{"compound": "4H-CSi", "system": "silver-for-carbon substitution (Ag_C), 4H polytype, hexagonal (h) C site, charge +3, no free-carrier scattering, 1e20 defects/cm³, averaged over directions", "method": "r2SCAN + T-matrix and Boltzmann transport", "remark": "this method missed its lab check on dopants that give free carriers; the defect's scattering is probably a little low", "lattice thermal conductivity at 200 K [W/(m K)]": 191, "lattice thermal conductivity at 400 K [W/(m K)]": 120, "lattice thermal conductivity at 600 K [W/(m K)]": 88.4}